First-principles data

| Crystal | Symmetry | Case | measured | Theory | Remark | Result |
|---|---|---|---|---|---|---|
| (11-20)-oriented Au3Ag2In4 surface | P3m1, #156 | 6.7 Å thin film | - | r2SCAN+D3(BJ) | doubtful: it includes the strain energy of another functional's geometry | surface energy 0.94 J/m2 |
| ordered SnS0.5Se1.5 | R-3m, #166 | - | - | r2SCAN+D3(BJ) | - | volume 25.9 Å³/atom |
| ordered K2PtTe1.5Se0.5 | Cm, #8 | - | - | MS-PBEl | - | formation energy -0.86 eV/atom |
| Hf3Zr3RhSb2 | P31m | Sc substituting for Hf, 1 in 9 | - | SCAN+rVV10 | - | density of states within about 0.4 eV of the Fermi level 0.752 states/eV per atom |
| As2OSeS | C2/m | - | - | PBEsol+D3(BJ) | doubtful: it includes the strain energy of another functional's geometry | formation energy -0.43 eV/atom |
| Ti3InS6 | R-3, #148 | - | - | PBEsol | - | lowest optical phonon at the zone centre (negative if imaginary) 56.66 cm⁻¹ |
| (010)-oriented Sc6Sb3AsSe2 surface | C2/m, #12 | 17.7 Å thin film | - | r2SCAN | - | density of states within about 0.2 eV of the Fermi level 0.410 states/eV per atom |
| Fe2Ga | P2_1/m, #11 | - | - | r2SCAN | - | density of states within about 0.4 eV of the Fermi level 0.461 states/eV per atom; spin polarisation near the Fermi level -27.17 %; largest spin moment on one atom 2.768 μB |
| (10-10)-oriented PtAgBi2 surface | P-3m1, #164 | 11.5 Å thin film | - | r2SCAN | - | mean distance to the nearest neighbour 2.801 Å; distance between the film's outermost nuclei 10.02 Å; shortest distance between two atoms 2.749 Å |
| Ge6S3Se2Te | Cm, #8 | neutral Se-on-Ge antisite defect (next to 4 S, 1 Se and 1 Te), 36-atom supercell, elemental reference states | - | HSE06 | doubtful: it includes the strain energy of another functional's geometry | formation energy 1.21 eV |
| Ti3Ta2NbRu6 | I4mm, #107 | neutral Ta-on-Ti antisite defect (site 2 of 3), simulation box of 24 atoms | - | r2SCAN+SOC | - | density of states within about 0.4 eV of the Fermi level 1.099 states/eV per atom |
| (100)-oriented HfTa2Ge2 surface | P4/mbm, #127 | 13.9 Å thin film | - | PBEsol | - | work function 4.45 eV |
| Ru2PtGa3 | - | film, in (010) orientation,, ~13 Å thick ({110} of the parent cubic lattice), outermost Ru replaced by Cu | - | PBEsol | - | work function 4.83 eV |
| Rb2VAs2 | Ibam, #72 | Nb replacing vanadium, 1 of 6 replaced | - | optPBE-vdW | - | computed gap between filled and empty levels 0.000 eV |
| KHS | Cmcm, #63 | P replacing S, 1 of 8 replaced | - | LDA | - | net spin moment of the cell 1 μB; largest spin moment on one atom 0.716 μB |
| MoPt7 | I4/mmm, #139 | neutral Pt-on-Mo antisite defect, simulation box of 40 atoms | - | LDA (VWN) | - | density of states within about 0.4 eV of the Fermi level 1.117 states/eV per atom |
| Ba3AsPO2Se6 | P3m1, #156 | - | - | PBEsol | doubtful | mean electron effective mass 0.28 m_e |
| Mg3Y3AgCuZn | P-6, #174 | - | - | r2SCAN | - | density of states within about 0.4 eV of the Fermi level 0.779 states/eV per atom |
| (010)-oriented Ca2Pt2Cd surface | Immm, #71 | 5.8 Å thin film | - | r2SCAN | - | mean distance to the nearest neighbour 2.716 Å; distance between the film's outermost nuclei 4.832 Å; shortest distance between two atoms 2.539 Å |
| La2Y4Sn3O2 | I4/mmm | neutral O vacancy, 33-atom cell, from the pure elements | - | MACE-MPA-0 (machine-learned potential) | - | formation energy 6.70 eV |
| Heusler NbCo2Al | Fm-3m | In substituting for Nb, 1 in 8 | - | N12 | - | density of states within about 0.4 eV of the Fermi level 0.579 states/eV per atom; spin polarisation near the Fermi level 12.18 %; net spin moment of the cell 13.78 μB; largest spin moment on one atom 0.936 μB |
| VRuCoSi3 | R3m | neutral Ru-on-Co antisite, 24-atom cell | - | HSE06 | - | density of states within about 0.4 eV of the Fermi level 0.420 states/eV per atom |
| C40 TiSi2 | P6222 | (11-20) surface, 8.6 Å film | bulk TiSi2 (face-centred orthorhombic, Fddd): band gap 0 eV (a metal, no gap) | HISS | - | computed band gap 0.00 eV |
| MnPt5P | P4/mmm | neutral Mn vacancy, 28-atom cell, from the pure elements | - | PET-OMat-S (machine-learned potential) | - | formation energy 2.14 eV |